DFT results

Ag3AuAl4S2Te6 in P1 by vdW-DF-cx (remark: doubtful: it includes the strain energy of another functional's geometry) → ΔE_mix vs. P1 Ag2Al2STe3 and P1 Au2Al2STe3 9.986 meV atom⁻¹
AgAuAl2STe3 in P1 by DFT-PBEsol (remark: doubtful: the cell and its end members may not have kept one structure) → ΔE_mix vs. P1 Ag2Al2STe3 and P1 Au2Al2STe3 8.266 meV atom⁻¹
AgAu3Al4S2Te6 in P1 by hybrid DFT (HSE06) (remark: doubtful: it includes the strain energy of another functional's geometry) → ΔE_mix vs. P1 Ag2Al2STe3 and P1 Au2Al2STe3 -4.559 meV atom⁻¹